{"compound": "yttrium copper selenide (YCuSe2)", "space_group": "P3m1, #156", "method": "HSE", "calculated band gap [eV]": 2.0}
{"compound": "yttrium tungsten nitride (YWN3)", "space_group": "R3c, #161", "method": "HSE", "calculated band gap [eV]": 2.5}